Within r2SCAN + T-matrix and Boltzmann transport, the Mg_i defect in cubic BP (defect charge +2, concentration 1e20 cm⁻³, carrier-phonon scattering not included) (remark: this method missed its lab check on dopants that give free carriers) is found to have a lattice thermal conductivity at 300 K (free paths limited by boundaries to 20 nm) of 25.1 W/(m K), a lattice thermal conductivity at 300 K (free paths limited by boundaries to 100 nm) of 57.3 W/(m K) and a lattice thermal conductivity at 300 K (free paths limited by boundaries to 1000 nm) of 125 W/(m K).